Computed values

| formula | symmetry | theory | absorption cross section per unit volume of a small sphere in water from 400 to 700 nm [μm²/μm³] | absorption cross section per unit volume of a small sphere in water from 700 to 1350 nm [μm²/μm³] |
|---|---|---|---|---|
| ScZrCo2 | P4/mmm | r2SCAN meta-GGA | 10 | 7.0 |
| intermetallic Mg8AgZn2 | Immm, #71 | r2SCAN meta-GGA | 7.1 | 2.9 |
| intermetallic Ca4Pd2Au5 | P2/m, #10 | r2SCAN meta-GGA | 24 | 9.3 |
| Mg3AgGa | C2/m | r2SCAN meta-GGA | 7.1 | 2.3 |
| intermetallic ScCu4Zn4 | I4/mmm, #139 | r2SCAN meta-GGA | 18 | 3.6 |
| Cu2SbAs | Amm2 | r2SCAN meta-GGA | 21 | 4.0 |
| Ti4Mn3Ru | P4/mmm | r2SCAN meta-GGA | 10 | 5.3 |
| intermetallic CaMgZn2Al | I-4m2, #119 | r2SCAN meta-GGA | 19 | 5.4 |
| yttrium magnesium silicide YMgSi2 | I41/amd, #141 | r2SCAN meta-GGA | 13 | 5.3 |
| β-LiSn | I41/amd, #141 | r2SCAN meta-GGA | 12 | 5.6 |
| titanium nickel phosphide Ti3Ni4P4 | Immm, #71 | r2SCAN meta-GGA | 14 | 5.3 |
| intermetallic NiPd2Zn3 | P-3m1, #164 | r2SCAN meta-GGA | 24 | 5.9 |
| manganese iron germanide MnFe6Ge | P-6m2, #187 | r2SCAN meta-GGA | 12 | 4.6 |
| ordered Sc2AgGa0.5Al0.5 | R-3m, #166 | r2SCAN meta-GGA | 19 | 7.1 |
| intermetallic IrAgZn2 | Fm-3m, #225 | r2SCAN meta-GGA | 26 | 4.7 |
| intermetallic RhPtAgSn | F-43m, #216 | r2SCAN meta-GGA | 20 | 7.2 |